Calculated properties

| compound | symmetry | case | theory | result |
|---|---|---|---|---|
| GaAsO4 | Cmcm | (112) facet | r²SCAN+rVV10 | IE (semilocal DFT) 8.02 eV; electron affinity Eea calculated with a semilocal XC functional 5.25 eV |
| AlOsRu6Ti6 | R-3 | - | r2SCAN | average vacancy-set energy 3.28 eV |
| Ta8Al8Nd3Sr13O48 | F-43m | point defect v_{O}^{×}, O-rich | r2SCAN | energy of formation 6.09 eV |
| YCaGe2 | Cmcm | - | r2SCAN | crystal density 4.42 g cm⁻³; ΔE vs. competing phases 116 meV atom⁻¹; energy of cohesion 4.24 eV atom⁻¹; DOS at EF 0.50 per eV per atom |
| SnNi2Co2Mn2Ge | P-4m2 | - | r2SCAN | mean atomic volume 12.6 Å³/atom |
| Ga2TlKS4 | C2/c | - | HSE06 | calculated bandgap 3.42 eV |
| InMg11Se8S4 | P1 | no spin | HSEsol | calculated bandgap 1.44 eV |
| InSeF | C2/m | - | r²SCAN+rVV10 | crystal density 5.58 g cm⁻³; ΔE vs. competing phases 38 meV atom⁻¹; energy of cohesion 3.68 eV atom⁻¹ |
| NbTl3S4 | Fdd2 | (120) facet | r²SCAN+rVV10 | surface energy σ 0.30 J/m² |
| SnHfO3 | R-3 | - | r2SCAN | mean atomic volume 18.0 Å³/atom |
| Nb2GeB3 | Cmcm | - | r2SCAN | crystal density 7.39 g cm⁻³; ΔE vs. competing phases 95 meV atom⁻¹; energy of cohesion 6.47 eV atom⁻¹; DOS at EF 0.32 per eV per atom |
| SnHgCu2Te3Se | Cm | - | r²SCAN+rVV10 | crystal density 6.66 g cm⁻³; ΔE vs. competing phases 16 meV atom⁻¹; energy of cohesion 3.03 eV atom⁻¹; DOS at EF 0.03 per eV per atom |